{"compound": "hexagonal Li2O2", "space_group": "#194", "system": "H interstitial defect (H_i)", "method": "HSE", "(+/0) donor level above the valence band [eV]": 0.50, "(+/0) donor level below the conduction band [eV]": 3.94, "(0/−) acceptor level above the valence band [eV]": 1.18, "(0/−) acceptor level below the conduction band [eV]": 3.25}